DFT results

| Formula | Space group | Method | Result |
|---|---|---|---|
| Ba6Rh2PBr3 | C2/m, No. 12 | r2SCAN+rVV10 shifted to the HSE06 gap | refractive index at 589 nm (at 7° from c) 3.24; refractive index at 589 nm (along b) 3.32; refractive index at 589 nm (nearly perpendicular to the bc plane) 3.32 |
| Zr4SnC2 | Cmcm | r2SCAN meta-GGA | reflectance (450 nm) 46 %; reflectance (550 nm) 44 %; reflectance (633 nm) 43 %; reflectance (650 nm) 43 % |
| Pb2NpTeO8 | P21/c | r2SCAN meta-GGA | distance to the next valence band of its spin 0.00 eV; distance to the valence top of the other spin 0.24 eV |
| CsTl(BH4)2 | R-3m, No. 166 | r2SCAN meta-GGA | bulk modulus 15 GPa |
| BaFeP2O7 | P21/c, No. 14 | r2SCAN+U | electrons per atom (filled shells, O 2p) 5.1; band centre from the valence band top (filled shells, O 2p) -4.30 eV |
| CrFe14Ir | Cmmm | r2SCAN meta-GGA | net magnetic moment 2.18 μB/atom |
| C20H15NS | P21, No. 4 | r2SCAN+rVV10 | hole mass (at 12° from [101]) 4.0 m_e; hole mass (along b) 12 m_e; hole mass (at 24° from a) 28 m_e |
| Cu7Si | Fm-3m, No. 225 | r2SCAN meta-GGA | interband ε2 (3 eV) 9.2; interband ε2 (5 eV) 6.0 |